{"compound": "Pnma BaSi2O5(100) on P42/mnm SnO2(100)", "method": "r²SCAN+rVV10 with HSE06 band edges", "valence offset (film less substrate) [eV]": -0.644, "conduction offset (film less substrate) [eV]": 3.18}
{"compound": "P-4m2 CdZnTe2(001) [zincblende (100)] on Fd-3m ZnRh2O4(100)", "method": "r²SCAN+rVV10 with HSE06 band edges", "valence offset (film less substrate) [eV]": 0.676, "conduction offset (film less substrate) [eV]": -0.728}